| Crystal | Space group | Functional | Formation energy [eV/atom] |
|---|---|---|---|
| In<sub>2</sub>GaAlP<sub>4</sub> (indium gallium aluminum phosphide) | No. 82 | PET-OMat-S+D3(BJ) (machine-learned potential) | -0.34 |
| NiPdSn intermetallic | No. 139 | LDA | -0.31 |
| CuAu-ordered GaCuS<sub>2</sub> | No. 115 | PET-OMAD-S (machine-learned potential) | -0.61 |
| Mg<sub>2</sub>Pb<sub>3</sub> intermetallic | No. 166 | HSE06 | -0.03 |